compound & symmetry & theory & remark & energy of mixing from Bi2Te2S and Bi2Te2O in the R-3m structure [meV/atom] \\
\hline
monoclinic Bi$_4$Te$_4$SO & P2/m & LDA (VWN) & doubtful: it includes the strain energy of another functional's geometry & 21.32 \\